DFT results

free-standing h-BN monolayer with one B vacancy, the 3 atoms bordering it swapped for O, plus one Mo adatom by RPBE on r2SCAN+rVV10 geometries (remark: the same calculation in r2SCAN+rVV10 missed its lab check) → E_sheet + E_free atom − E_sheet+atom at the most stable site -0.19 eV, E_TS − E_free atom for penetration through the sheet 3.14 eV, most favorable site energy, adatom on the perfect sheet as reference 0.07 eV, energy relative to an adatom on the pristine sheet at the transition state for passing through 3.01 eV